Simulation summary

Within hybrid DFT (HSE06), orthorhombic BiAu₄In₂Sb (Amm2, #38) (2 + 2 superlattice) (remark: doubtful: it includes the strain energy of another functional's geometry) is found to have a formation energy from the elements of -0.1 eV per atom.

Within hybrid DFT (HSE06), tetragonal BiGaInAs (P4̄m2, #115) (2 + 2 superlattice) is found to have a calculated band-gap energy of 0.0 eV.